DFT results

Calculations on a single Cu adatom on Cu(100) at +1.5% biaxial strain with RPBE (remark: the same calculation in r2SCAN+rVV10 missed its lab check on metal adatoms) yield an energy of adsorption from the free atom (negative for stable adsorption) of -2.528 eV.